Compound	Symmetry	System	Theory	Remark	Result
InP	F-43m	Ti substituting for In at the P core of a 90° Shockley partial, Burgers vector 1/6⟨112⟩, line along ⟨110⟩, glide plane (111), core structure: glide set, with the double-period reconstruction, one defect per 16.7 Å of line	r2SCAN	-	nearest-neighbour distance of Ti in the bulk, charge state 0 2.46 Å; Löwdin partial charge of Ti in the bulk for the 0 charge state 0.94 e; m_Hirshfeld(Ti) in the bulk, q = 0 0.85 Bohr magnetons; ΔV_rel (bulk, q = 0) -6.0 Å3
interstitial Ti in amorphous HfAl2O5	-	charge +1, mean over cells' lowest sites	r2SCAN	this method missed its lab check; a learned potential made the glass; charge or spin leaves the guest in some cells	shortest interatomic distance from Ti 1.95 Å
SiC	F-43m	Ti substituting for Si at the C core of a 30° Shockley partial, Burgers vector 1/6⟨112⟩, line along ⟨110⟩, glide plane (111), core structure: glide set, with its core atoms paired along the line, one defect per 12.3 Å of line	r2SCAN	-	nearest-neighbour distance of Ti in the bulk, charge state 0 2.00 Å; Löwdin partial charge of Ti in the bulk for the 0 charge state 1.16 e; ΔV_rel (bulk, q = 0) 5.3 Å3